First-principles data

formula	space group	case	functional	result
HfNi2As2	P-3m1	Pt atom occupying a Ni lattice site, 1 out of 12	r2SCAN	electronic DOS in a window of about ±0.4 eV centered on the Fermi energy 0.560 states/eV per atom
BaSr3Sn2O8	Cm	-	SevenNet-l3i5 (machine-learned potential)	E_form -2.37 eV per atom
PtBiSb(001) surface	P2_13	thickness t = 6.6 Å	HSE06	calculated E_gap 0.21 eV
RuAl2(101) surface	I4/mmm	thickness t = 14.6 Å	r2SCAN	work function φ 4.38 eV